* TaNb3As2P2 (Pmm2): GGA-PBEsol DOS within ~0.2 eV of E_F 0.168 states/eV per atom